Computed values

crystal	system	method	remark	absolute energy difference between the two domains [eV]
magnesium substituted on the hafnium site at the 180° domain wall on (100) in ferroelectric Pca2_1 HfO2	no sign change of the tetragonal X2⁻ mode, polar layers in register, net charge -2, defect at fractional position (0, 0, 0) of the nonpolar parent, wall area 51 Å² per defect	r2SCAN+rVV10	not checked against measurements; uncorrected for its images' field, which can attract the wall	0.006